phonons alone in r2SCAN, at 300 K gives Sn2AuNi (No. 164) an electron MFP at 300 K from r²SCAN of 11.4 nm. r2SCAN+rVV10 gives LiBa2Bi3 (I4mm) a width of the hyperbolic energy window of 1.63 eV, a chroma C* of 15, a L* of 60, an a* (CIE 1976 L*a*b*) of 13, a CIE 1976 colour parameter b* of -8 and a minimum plasma energy over polarizations of 0.39 eV. DFT (r2SCAN) predicts that PaNaO3 (No. 148) has a D_calc of 6.39 g/cm³, an E_hull (compound itself excluded from the hull) of 81 meV atom⁻¹ and an atomisation energy per atom of 6.43 eV per atom. DFT (r2SCAN) gives Al4WLi3 (No. 229) a D_calc of 4.44 g/cm³, an E_hull (compound itself excluded from the hull) of 64 meV atom⁻¹, an atomisation energy per atom of 3.51 eV per atom and an electronic density of states at the Fermi level N(EF) of 0.32 per eV per atom. r2SCAN+rVV10 gives Mg3SbN (No. 221) a static dielectric constant ε0 of 24. DFT (r2SCAN) predicts that Li2TmCuO4 (C2/m) has an E_f of -2.2 eV per atom. r2SCAN+rVV10 gives K2Sb3 (No. 69) an E_f of -0.4 eV per atom. DFT (r2SCAN) predicts that Ti2HoKO6 (No. 6) (without spin polarization) has a D_calc of 5.76 g/cm³.